## orthorhombic ordered Ge0.75Si0.25O2 (Pmmm)
PET-OMat-S (machine-learned potential) results
mean atomic volume: 9.3 Å³ per atom

## tetragonal NbMo3 (P4/mmm)
DFT-LDA results
mean atomic volume: 15.4 Å³ per atom

## tetragonal Ir3NiSi2 (P-4m2)
HSE06 hybrid DFT results
ΔE_f: -0.60 eV/atom

## MgPbSSe (R3m)
GGA-PBEsol results
second-order elastic constant C13: 46.45 GPa
second-order elastic constant C33: 104.1 GPa
second-order elastic constant C44: 41.68 GPa
Poisson's ratio (Voigt–Reuss–Hill average): 0.280
longitudinal sound velocity v_l (polycrystalline): 4.144 km s⁻¹
polycrystalline transverse sound velocity: 2.292 km s⁻¹

## monoclinic ordered ReS1.5Te0.5 (Pm)
rVV10 results
mean atomic volume: 20.5 Å³ per atom

## tetragonal BaPtZn2Ge (I4mm)
r2SCAN meta-GGA results
phonon resistivity ρ_ph perpendicular to c at T = 300 K: 30.59 μΩ·cm
phonon-limited electrical resistivity ρ_c at 300 K: 18.23 μΩ·cm
electron-phonon coupling constant λ: 0.415
electron mean free path λ (300 K): 9.124 nm

## tetragonal RuRhPt2 (P4/mmm)
DFT-LDA results
remark: without LO-TO splitting
maximum zone-center phonon frequency (no LO-TO splitting): 219 1/cm

## hexagonal LaGeAl (P-6m2)
GGA-PBEsol results
remark: doubtful
free-carrier plasma energy averaged over all directions: 1.952 eV
intraband plasma energy for polarisation parallel to the basal plane: 2.053 eV
bare c-axis plasma frequency ω_p,c: 1.732 eV

## hexagonal LiSnP (P63mc)
PET-OMat-S (machine-learned potential) results
ΔE_f: -0.14 eV/atom

## monoclinic BaPbCdO2Br2 (Cm)
r2SCAN+rVV10 results
mean atomic volume: 24.1 Å³ per atom

## hexagonal Hf2AlO (P63/mmc)
WC results
remark: doubtful: it includes the strain energy of another functional's geometry
ΔE_f: -1.38 eV/atom

## Al5P4As (Imm2), at 4 GPa
GFN1-xTB (tight binding) results
mean atomic volume: 20.4 Å³ per atom